crystal & system & theory & remark & Bader charge on W in the ground state [e] & final-state Bader charge of W, including the core-hole charge [e] & range of initial-state W 4f7/2 core-level shifts among like atoms (max − min) [eV] \\
\hline
bare W(110) & surface W atom (bonded to 10 W, and to Si of the adsorbate; 0.1 Å above the adsorbate-free surface's top heavy atom; one of 3 alike) beside reacted SiCl2 (split into ClSi (on W) and Cl (on W)), coverage 0.88 per nm² & r2SCAN on r2SCAN+rVV10 geometries & other products may be lower & 0.10 & -0.48 & 0.33 \\